Computed values

We ran r2SCAN-D4//ωB97X-D3(BJ) on gaseous In(C5Me5)Me (name: methyl(pentamethylcyclopentadienyl)indium) (remark: not checked against measurements; a structure keeps a stray imaginary mode) and found that its AEA (anion rearranges) is 1.53 eV and its vertical detachment energy of the rearranged anion is 2.08 eV.
We ran r2SCAN-D4//ωB97X-D3(BJ) on gaseous Fe(allyl)2 (name: bis(allyl)iron) (remark: not checked against measurements; a ground state's spin is unsure) and found that its adiabatic electron affinity (AEA) is 0.22 eV and its vertical detachment energy of the anion is 1.39 eV.